Within r2SCAN with HSE06's shift, a-ZnGaGeO$_{x}$ (Zn:Ga:Ge = 65:20:15) (remark: a learned potential made the glass) is found to have a refractive index at 633 nm of 1.939.
a-HfAlTiO$_{x}$ (Hf:Al:Ti = 43:37:20) was studied in r²SCAN (remark: a learned potential made the glass), where its static dielectric constant equals 17.5.
Within r²SCAN, a-Ge–Te–Se (45 at.% Ge, 13 at.% Te and 42 at.% Se) (remark: a learned potential made the glass) is found to have a static dielectric constant of 17.6.
Within r2SCAN with HSE06's shift, amorphous Sb43Ge21Se36 (remark: a learned potential made the glass; this method failed a lab check: Tauc gap, between like materials) is found to have a computed Tauc gap of 0.538 eV.
a-LaSiO$_{x}$ (La:Si = 62:38) was studied in r²SCAN (remark: a learned potential made the glass), where its static dielectric constant equals 16.8.
Within r2SCAN+rVV10, a-SiCaAlBO$_{x}$ (Si:Ca:Al:B = 57:17:14:12) (remark: a learned potential made the glass) is found to have a mean bond length of 1.811 Å and a formation energy of -3.03 eV/atom.
a-ZrTiAlHfO$_{x}$ (Zr:Ti:Al:Hf = 68:13:12:7) was studied in r2SCAN+rVV10 (remark: a learned potential made the glass), where its density equals 5.469 g/cm³, its Young's modulus equals 139 GPa, its mean coordination of the cations equals 6.31, its mean bond length equals 2.085 Å and its formation energy equals -3.57 eV/atom.
amorphous C70H30 at 1.951 g/cm³ was studied in r2SCAN+rVV10 (remark: a learned potential made the glass), where its Young's modulus equals 159 GPa, its mean coordination equals 3.25, its mean bond length equals 1.449 Å, its formation energy equals 0.262 eV/atom and its pressure equals 4.8 GPa.
a-Zr-La-O-N (cation ratio Zr:La = 64:36, N/(N+O) = 0.23) was studied in r2SCAN with HSE06's shift (remark: a learned potential made the glass), where its computed Tauc gap equals 3.51 eV and its refractive index at 633 nm equals 2.317.
a-LaSiTeO$_{x}$ (La:Si:Te = 50:27:23) was studied in r2SCAN with HSE06's shift (remark: a learned potential made the glass), where its computed Tauc gap equals 4.27 eV and its refractive index at 633 nm equals 1.938.
a-Ge–Sb–Te (36 at.% Ge, 34 at.% Sb and 30 at.% Te) was studied in r2SCAN+rVV10 (remark: a learned potential made the glass), where its density equals 5.750 g/cm³, its Young's modulus equals 35.0 GPa, its mean coordination equals 3.18, its mean bond length equals 2.727 Å and its formation energy equals 0.0975 eV/atom.
a-ZnSnGaO$_{x}$ (Zn:Sn:Ga = 64:31:5) was studied in r2SCAN with HSE06's shift (remark: a learned potential made the glass), where its refractive index at 633 nm equals 2.078.